DFT results

Calculations on Cs2RbTlPd2S4 (space group Cm) with optB86b-vdW (remark: doubtful: it includes the strain energy of another functional's geometry) yield a ΔE_mix vs. Imm2 CsRbPdS2 and Imm2 CsTlPdS2 of -1.809 meV per atom.